Calculated properties

When P42/nmc tetragonal ZrO₂, La on 12.5% of cation sites, compensating O vacancies on 3.12% of O sites (epitaxial constraint: polar phase (111), biaxial strain +2%, orientation of lowest energy for this phase, 1 SQS, Zr₂₈La₄O₆₂) is calculated with r²SCAN (remark: the same calculation in r2SCAN+rVV10 missed its lab check; the tetragonal cell is distorted, and is tetragonal only on average), the E − E(monoclinic film) is -47.5 meV per formula unit.

When Hf₀.₅Zr₀.₅O₂ + 12.5 at.% Al (cation basis), orthorhombic Pbca, antipolar, with 3.12% of O sites empty to balance the dopant charge (epitaxial constraint: polar phase (111), biaxial strain +2%, orientation of lowest energy for this phase, 1 SQS, Hf₁₄Zr₁₄Al₄O₆₂) is calculated with PBEsol (remark: not checked against measurements), the E − E(monoclinic film) is 42.0 meV per formula unit.